LiPS<sub>2</sub>Tm<sub>2</sub> (P-3m1); DFT (r2SCAN); V/N: 20.4 Å³/atom
BaLi<sub>2</sub>Sb<sub>2</sub>Sr (P6<sub>3</sub>/mmc); r²SCAN+rVV10; density: 4.51 g/cm³; E<sub>hull</sub> (compound itself excluded from the hull): 26 meV atom⁻¹; energy of cohesion: 3.29 eV atom⁻¹
CsCl-type AlRu; DFT (r2SCAN); TDDFT absorption depth at 30.4 nm: 33.7 nm; TDDFT absorption depth at 58.4 nm: 7.8 nm; reflectance at a wavelength of 30.4 nm from time-dependent density functional theory: 0.57 %; reflectance at a wavelength of 58.4 nm from time-dependent density functional theory: 21.8 %
GeI<sub>6</sub>K<sub>2</sub>O<sub>18</sub> (P3); DFT (r2SCAN); E<sub>f</sub>: -0.67 eV atom⁻¹
CaTeO4 (Pbcn); DFT (r2SCAN); magnetization M: 0.00 μ_B/atom
AsNaTe<sub>3</sub>Zn<sub>4</sub> (P6<sub>3</sub>mc); DFT (r2SCAN); density: 5.34 g/cm³; E<sub>hull</sub> (compound itself excluded from the hull): 33 meV atom⁻¹; energy of cohesion: 2.38 eV atom⁻¹
HfScZr<sub>2</sub> (P-6m2); DFT (r2SCAN); density: 7.18 g/cm³; E<sub>hull</sub> (compound itself excluded from the hull): 34 meV atom⁻¹; energy of cohesion: 5.43 eV atom⁻¹; density of states at the Fermi level: 1.06 per eV per atom
GeSr<sub>2</sub>Te (Cmcm); DFT (r2SCAN); ω<sub>p</sub>,min over all directions: 0.22 eV; max. eigenvalue of the ω<sub>p</sub> tensor: 2.69 eV; root-mean-square Fermi speed ⟨v_F²⟩^(1/2): 6.66 10⁵ m/s; resistivity–mean free path product: 98.2 10⁻¹⁶ Ω m²; product of bulk resistivity and mean free path along the most favourable axis: 50.7 10⁻¹⁶ Ω m²; spin polarization of the current (negative for minority spin): 0.0 %
K<sub>2</sub>PtSe<sub>2</sub> (Immm); r²SCAN+rVV10; magnetization M: 0.00 μ_B/atom
CoGeHLa (P4/nmm); DFT (r2SCAN); density: 6.84 g/cm³; E<sub>hull</sub> (compound itself excluded from the hull): 22 meV atom⁻¹; energy of cohesion: 4.37 eV atom⁻¹; density of states at the Fermi level: 0.45 per eV per atom
YPd2Si2 (I4/mmm); DFT (r2SCAN); intrinsic resistivity at 300 K: 14.3 μΩ cm
O<sub>5</sub>STi (P2<sub>1</sub>2<sub>1</sub>2<sub>1</sub>); r²SCAN+rVV10; density: 2.93 g/cm³; E<sub>hull</sub> (compound itself excluded from the hull): 8 meV atom⁻¹; energy of cohesion: 5.44 eV atom⁻¹ [measured: O5STi (orthorhombic, Pmn21): density 2.96 g/cm³]
BeGeHLa (P3m1); hybrid DFT (HSE06); V/N: 15.8 Å³/atom
Al<sub>2</sub>LaLuO<sub>6</sub> (Pmc2<sub>1</sub>); DFT (r2SCAN); density: 7.33 g/cm³; energy of cohesion: 6.82 eV atom⁻¹
GeO<sub>3</sub>Pb (Pm-3m); hybrid DFT (HSE06); magnetization M: 0.00 μ_B/atom
GdGeO<sub>6</sub>Sb (P312); derived from r²SCAN and from harmonic phonons (PBEsol); ρc_v (PBEsol, harmonic, 298 K): 2.49 MJ/(m³·K)